* reaction Rh(EtCp)(cod)* → Rh(EtCp)* + cod* on Rh(111) precovered with 5.7 CO per nm², 1.57 nm² cell, cod: 1,5-cyclooctadiene: rev-vdW-DF2 (remark: this method missed its lab check on clean surfaces' barriers; the barrier may be too high, as the path starts above the reactants' lowest state; DFT didn't follow the whole path) E_TS − E_IS, with the adsorbed reactant as initial state 2.03 eV